First-principles data

When C<sub>12</sub>H<sub>14</sub>MnN<sub>4</sub>O<sub>14</sub> in P-1 (pressurized to 1 GPa) is calculated with LDA+U, the largest spin moment on one atom is 3.910 μB.